Compound & Symmetry & Case & Method & Remark & Result \\
\hline
In4Ga3As4Sb3 & Cm & neutral arsenic self-interstitial (As_i), 42-atom supercell, referenced to the pure elements & hybrid DFT (HSE06) & doubtful: it includes the strain energy of another functional's geometry & formation energy E_f 3.0 eV \\
Ta3WO6 & R3 & titanium atom occupying a tantalum lattice site (TiTa) (site 3 of 3), 1/12 substitution & hybrid DFT (HSE06) & doubtful: the cell isn't fully relaxed & electronic DOS in a window of about ±0.4 eV centered on the Fermi energy 0.209 states/eV per atom \\
ScAgTe2(001) & P-421m & 13.7 Å thick film & mBEEF & - & computed E_gap 1.1 eV \\
Pd9Ag2Sn & P4/mmm & In substituting for Sn, 1 in 4 & hybrid DFT (HSE06) & - & electronic DOS in a window of about ±0.4 eV centered on the Fermi energy 0.582 states/eV per atom \\
KAgF4 & I4/mcm & oxygen atom occupying a fluorine lattice site (OF), O doping level: 12.5% & TASK & - & total magnetic moment per cell 1 μ_B; highest spin magnetic moment among all atomic sites 0.871 μ_B \\
Ti3RuZn2 & P4/mmm & (110) surface, 10.9 Å film & DFT (LDA) & doubtful: it includes the strain energy of another functional's geometry & E_surf 2.4 J/m2 \\
W2Se3Te & P2/m & arsenic atom occupying a tellurium lattice site (AsTe), 1/4 substitution & r²SCAN+D3(BJ) & doubtful: the moment doesn't fit the electron count, so bands are partly filled on this k-mesh & total magnetic moment per cell 0.656 μ_B; highest spin magnetic moment among all atomic sites 0.121 μ_B \\
Pt2GeSi(100) & Pmc21 & 9.1 Å thick film & hybrid DFT (HSE06) & - & workfunction 4.9 eV \\